| formula | space group | theory | formation energy [eV per atom] |
|---|---|---|---|
| C11H10N2O3S | P-1 | r2SCAN+rVV10 | -0.23 |
| Ir2ZnGa intermetallic | P4/mmm | r2SCAN | -0.40 |
| YNi2Cu10 | Fmmm | r2SCAN | -0.09 |
| BaMnH9 (barium manganese hydride) | P63/mmc | r2SCAN | -0.20 |
| NbS (niobium sulfide) | Pnma | r2SCAN | -1.11 |
| Sc4PdAu2Ga intermetallic | R-3m | r2SCAN | -0.82 |
| SrYB12 | Fm-3m | r2SCAN | -0.50 |
| V2FeRu3 intermetallic | P4/mmm | r2SCAN | -0.25 |